Simulation summary

crystal, space group, system, lab value, method, result
Cu2GaBi, P-6m2, "(11-20) surface, 8.1 Å film", -, PBEsol, density of states within about 0.2 eV of the Fermi energy 0.540 states/eV per atom
PtZnAl4, -, "(100) film, about 9 Å thick, with Ga for the outermost Al", -, PBE, WF 3.91 eV
rocksalt PbSe, -, -, -, LDA, maximum phonon frequency at Γ (simulation cell) 97.18 cm^-1
(11-20)-oriented CuPt-ordered In0.5Ga0.5P surface, -, 6.0 Å thick, "bulk In0.5Ga0.5P (CuPt-ordered, R3m): band gap = 1.8 eV (298 K, spontaneously ordered sample, approximate value)", PBE0@PBE, calculated minimum vertical band gap 2.055 eV
ordered PbCdS0.5Se1.5, "Pm, No. 6", "gallium substituting for cadmium (next to 1 S and 5 Se), 12.5% Ga doping", -, PBE, lattice parameter a 7.238 Å; unit cell dimension b 4.192 Å; unit cell dimension c 7.208 Å; mean dopant-site bond length (CN = 6) 2.818 Å; ΔV_atom/V_atom -0.572 %
Hf3Nb5C5N3, "Amm2, No. 38", -, -, PET-MAD-S 1.6 (machine-learned potential), bulk modulus 259 GPa
L12 La3In, Pm-3m, "(111) surface, 5.9 Å film", -, PET-OMat-S (machine-learned potential), surface formation energy 0.62 J/m2
Sr2CaReS6, "I4/m, No. 87", -, -, PBE, volume per atom 23.9 A^3/atom
ordered Ge0.5Si2.5N4, "Pm, No. 6", "carbon substituting for nitrogen (site 5 of 8), 12.5% C doping", -, mBJ, calculated highest occupied to lowest unoccupied eigenvalue gap 2.085 eV
ordered In0.6Al0.2Ga0.2N, "Cm, No. 8", -, -, vdW-DF-C09, energy relative to the composition-weighted average of In3Ga2N5 and In3Al2N5 in their Cm forms 0.785 meV atom⁻¹
(0 1 0)-oriented ordered BaGe0.5Si0.5 surface, "Amm2, No. 38", 10.0 Å thick, -, MACE-MPA-0 (machine-learned potential), surface formation energy 0.62 J/m2
Nb4V2C3, C2/m, "W substituting for V, 12.5% W", -, r2SCAN, lattice parameter a 15.90 Å; unit cell dimension b 3.063 Å; unit cell dimension c 4.864 Å; mean dopant-site bond length (CN = 3) 2.118 Å; ΔV_atom/V_atom 0.370 %